Calculated properties

Within ωB97M-V//r2SCAN+rVV10, the reaction N-H* + Hf(NMe2)4 → N-Hf(NMe2)3* + HNMe2 (Hf(NMe2)4 = tetrakis(dimethylamido)hafnium) at a full inhibitor layer of 1,2,4-triazole (bound by triazole + NH2* → C2H2N3* + NH3; 3.4 per nm²) on non-crystalline Si3N4 with 4.3 surface NH2 and 4.3 surface NH per square nanometer (surface cell area 1.16 nm²) (remark: not checked against measurements; its edge-sharing tetrahedra may be unusually reactive; one patch of a glass that a learned potential made; the slab has a lower form) is found to have a reaction energy before product desorption, relative to the separated reactants of -0.35 eV and an overall energy change of reaction from isolated reactants to isolated products of -0.59 eV.

*Ru(C2H5)Cl(CO)3 → *Ru(C2H4)Cl(CO)3 + *H on RuAl(100) (Al-terminated) was studied in r2SCAN+rVV10//rev-vdW-DF2 (remark: this method puts whole depositions too far uphill), where its surface reaction energy ΔE, each adsorbate in its own cell equals 0.58 eV.

Within optB88-vdW//rev-vdW-DF2, the decomposition OSiO* → SiO* + O* over Al-terminated γ-TiAl(110) (remark: not checked against measurements) is found to have a surface reaction energy ΔE, each adsorbate in its own cell of -0.40 eV.

Within rev-vdW-DF2, the reaction chain-C6* → CCCCC* + C* on Al/Co-terminated CoAl(110) (chain-C6: a chain of bare carbon atoms) (remark: not checked against measurements) is found to have a surface reaction energy ΔE, each adsorbate in its own cell of 0.06 eV.

the reaction CH3NH2* → CH3NH* + H* on Ru(10-15) was studied in RPBE//rev-vdW-DF2 (remark: not checked against measurements), where its surface reaction energy ΔE, each adsorbate in its own cell equals -0.49 eV.

Within RPBE//rev-vdW-DF2, the reaction Al(N(CH3)2)(acac)* → Al(N(CH3)2)* + acac* on Al-terminated θ-CuAl2(001) (acac: acetylacetonate) (remark: this method puts whole depositions too far uphill; the surface itself rearranges) is found to have a surface reaction energy ΔE, each adsorbate in its own cell of 0.40 eV.

the reaction chain-C6* → CCCCC* + C* on Ni/Si-terminated NiSi(111) (chain-C6: a chain of bare carbon atoms) was studied in r2SCAN+rVV10//rev-vdW-DF2 (remark: not checked against measurements; the surface itself rearranges), where its surface reaction energy ΔE, each adsorbate in its own cell equals 0.10 eV.

Within RPBE//rev-vdW-DF2, the CH2C(O)CHC(C)O* + O* → CHC(O)CHC(C)O* + OH* step on the (211) surface of Rh (remark: not checked against measurements) is found to have a surface reaction energy ΔE, each adsorbate in its own cell of 0.25 eV.